Simulation summary

1. RuPtGeSi (space group P21): PET-OMat-S (machine-learned potential) (remark: without LO-TO splitting) top optical phonon 296 cm-1
2. titanium orthosilicate (space group P2): PBE (remark: without LO-TO splitting) top optical phonon 1118 cm-1
3. Si2N2O (space group Cmc21), +2% uniaxial strain along [001]: PBEsol (remark: without LO-TO splitting) top optical phonon 1062 cm-1
4. ω-titanium, at 2 GPa: GFN1-xTB (tight binding) (remark: without LO-TO splitting) top optical phonon 287 cm-1